Computed values

With LAK on r²SCAN geometries, we obtain for an O atom (bonded to 4 In at 2.12 to 2.24 Å) in In-Zn-O in the amorphous phase (In:Zn at. ratio 5:1) (melt-quench model no. 5, without defects) (remark: such values missed their lab check; a learned potential made the glass) an oxygen-17 quadrupolar coupling C_Q of 2.35 MHz.